- polar orthorhombic (Pca21) Hf0.5Zr0.5O2 with Sr on 3.12% of the cation sites and compensating vacancies on 1.56% of the O sites, in-plane lattice fixed to the polar phase's (111) plane at -1% biaxial strain, most stable orientation of this phase, one Zr16Hf15SrO63 special quasirandom structure: r2SCAN+rVV10 volume per cation site 33.38 Å^3, (σxx + σyy)/2 with z along the plane normal, tensile positive -3.9 GPa
- polar orthorhombic (Pca21) HfO2 with Si on 6.25% of the cation sites and Ti on 6.25% of the cation sites, stress-free, one quasi-random Hf28Si2Ti2O64 cell: r2SCAN+rVV10 (remark: the polar phase is strongly distorted) volume per cation site 33.05 Å^3, mean polar displacement of the anions from their fluorite sites 0.155 Å
- Sr,Mo:HfO2, orthorhombic Pbcn, 3.12% Sr + 3.12% Mo on cation sites, fully relaxed Hf30SrMoO64 supercell, one special quasi-random structure: r2SCAN+rVV10 volume per cation site 36.41 Å^3
- polar orthorhombic (Pca21) ZrO2 with Ga on 6.25% of the cation sites and compensating vacancies on 1.56% of the O sites, (111) film biaxially strained by +2%, one Zr30Ga2O63 SQS, P reversal in 32 f.u., lowest path found, path unconstrained: r2SCAN+rVV10 (remark: the saddle is unconfirmed) volume per cation at the transition state 34.16 Å^3, calculated band gap (at the transition state) 4.2 eV
- polar orthorhombic (Pca21) HfO2 with Y on 6.25% of the cation sites and compensating vacancies on 1.56% of the O sites, in-plane lattice fixed to the polar phase's (111) plane at -3% biaxial strain, most stable orientation of this phase, one Hf30Y2O63 special quasirandom structure: r2SCAN+rVV10 volume per cation site 32.56 Å^3, (σxx + σyy)/2 with z along the plane normal, tensile positive -12.0 GPa
- polar orthorhombic (Pca21) Hf0.25Zr0.75O2 with Ba on 3.12% of the cation sites and compensating vacancies on 1.56% of the O sites, fully relaxed Zr24Hf7BaO63 supercell, one special quasi-random structure: r2SCAN+rVV10 volume per cation site 34.03 Å^3, mean polar displacement of the anions from their fluorite sites 0.291 Å
- wurtzite-type ZnO with sodium substituted on 16.7% and boron on 16.7% of the cation sites, fully relaxed Zn32Na8B8O48 supercell, one special quasi-random structure: r2SCAN+rVV10 volume per cation site 22.61 Å^3, c/a 1.600, mean u parameter 0.3753
- wurtzite AlN with 33.3% Y on the cation sublattice, (0001) film biaxially strained by +2%, one Al32Y16N48 SQS, P reversal in 48 f.u., lowest path found, path unconstrained: r2SCAN+rVV10 volume per cation at the transition state 26.02 Å^3, saddle-point c/a ratio 1.512, calculated band gap (at the transition state) 2.8 eV
- layered hexagonal Al0.67Sc0.33N alloyed with Ca and Ti (4.17% and 4.17% of the cation sublattice, respectively), flat layers imposed, fully relaxed Al28Sc16Ti2Ca2N48 supercell, one special quasi-random structure: r2SCAN+rVV10 volume per cation site 22.45 Å^3, c/a 1.240
- orthorhombic (oIII, Pca2_1) Hf0.5Zr0.5O2 with 3.12% of its oxygen sites left vacant without charge compensation, (111) film, +2% biaxial strain, Hf16Zr16O62 SQS cell, homogeneous polarization switching with polar and spacer layers interchanged: r2SCAN+rVV10 (remark: another path to the same state is lower) volume per cation at the transition state 35.50 Å^3, calculated band gap (at the transition state) 1.4 eV
- polar orthorhombic (Pca21) HfO2 with Er on 6.25% of the cation sites and compensating vacancies on 1.56% of the O sites, (001) film, +2% biaxial strain, Hf30Er2O63 SQS cell, homogeneous polarization switching with polar and spacer layers interchanged: r2SCAN+rVV10 (remark: 4f levels left out) volume per cation at the transition state 34.71 Å^3, calculated band gap (at the transition state) 3.9 eV
- polar Pca2₁ phase of ZrO2 with 9.38 cat.% La and 9.38 cat.% V, unstressed, one Zr26La3V3O64 SQS, uniform polarization inversion, SA-type oxygen displacement across the cation planes, Pbcm structure on the path: r2SCAN+rVV10 (remark: the polar phase is strongly distorted) volume per cation at the transition state 33.85 Å^3, calculated band gap (at the transition state) 2.1 eV